Simulation summary

At the optB86b-vdW on r²SCAN geometries level, vacancy-mediated migration of Ag in Al₂Cu (space group I4/mcm) (occupying the Al lattice site, associated with a missing Al atom) (remark: not checked against measurements; activation energies built on it missed their lab check) shows an in-plane migration barrier, (110) plane of 0.77 eV, an upper bound on the migration barrier for three-dimensional diffusion of 1.12 eV and an energy of the highest solute–vacancy exchange transition state above the lowest-energy solute–vacancy pair of 0.77 eV.
According to r²SCAN + T-matrix and Boltzmann transport, P replacing Si in zinc-blende GeSi (space group F4̄3m) (ordered structure, +1 charge state, defect concentration 1×10²⁰ cm⁻³, electron-phonon scattering neglected) (remark: this method missed its lab check on dopants that give free carriers; the real, disordered material conducts heat much less well) has a phonon thermal conductivity at 200 K of 173 W/m-K, a phonon thermal conductivity at 400 K of 87.8 W/m-K and a phonon thermal conductivity at 600 K of 57.7 W/m-K.
According to PBE0-D3(BJ)//ωB97X-D3(BJ), the gas-phase electron-impact dissociative ionization MoOFCl + e⁻ → O⁺ + MoFCl + 2e⁻ (remark: not checked against measurements) has a thermodynamic threshold (T = 0 K) of 20.34 eV.
At the B3LYP-D4/C-PCM with 12 explicit outer waters level, [Fe(NH₃)(OH)(H₂O)₃]+ in aqueous media (trigonal bipyramidal, quintet) shows a mean Fe–N(ammine) distance of 2.140 angstrom, a Fe–O(H) bond length (avg.) of 1.966 angstrom, a mean Fe–O(water) bond distance of 2.181 angstrom, a number of hydrogen bonds donated to outer-sphere water molecules of 7 and a number of hydrogen bonds donated to the solute by outer-shell water molecules of 4.